Simulation summary

## Ba2SeH2 (P-3m1), at 4 GPa
r2SCAN+D4 results
remark: without LO-TO splitting
top optical phonon: 835 cm⁻¹

## AlSr2O4 (I4/mmm)
HSE06 hybrid DFT results
remark: without LO-TO splitting
top optical phonon: 601 cm⁻¹